DFT results

1. cubic perovskite strontium titanate: DFT (PBE) bulk modulus 170 GPa; vs experimental value: bulk modulus 177 GPa (cubic perovskite, 298 K)
2. Sr3CuFe2O6 (strontium copper iron oxide) (space group P4/mmm, No. 123), +2.25% [100] uniaxial strain, lateral dimensions fixed: DFT (PBE) mean distance to the nearest neighbour 2.142 Å, shortest distance from Cu to its first shell of neighbours 1.972 Å, longest distance from Cu to its first shell of neighbours 2.016 Å